Calculated properties

- Pd₆GeSi₂ (P6̄), ε = +2% along [0001], all other strain components zero: r2SCAN meta-GGA (remark: doubtful: the k-mesh, or the interpolation on it, may be too coarse) DOS within ~0.2 eV of E_F 0.211 states/eV per atom